Calculated properties

We ran r2SCAN + SOC on conduction electrons in Ga1 S6 Y3 in Cmc2_1 and found that its thermopower at 300 K for a doping level of 1e+18 cm⁻³ is -594 μV K⁻¹, its thermopower at 300 K for a doping level of 1e+19 cm⁻³ is -397 μV K⁻¹, its thermopower at 300 K for a doping level of 1e+20 cm⁻³ is -209 μV K⁻¹ and its thermopower at 300 K for a doping level of 1e+21 cm⁻³ is -65 μV K⁻¹. When holes in F6 Mg2 Zn1 in Pnnm is calculated with HSE06 + SOC (remark: The holes are so heavy that they may hop rather than move in bands, which the calculation assumes), the thermopower at 300 K for a doping level of 1e+18 cm⁻³ is 801 μV K⁻¹, the thermopower at 300 K for a doping level of 1e+19 cm⁻³ is 603 μV K⁻¹, the thermopower at 300 K for a doping level of 1e+20 cm⁻³ is 404 μV K⁻¹ and the thermopower at 300 K for a doping level of 1e+21 cm⁻³ is 206 μV K⁻¹.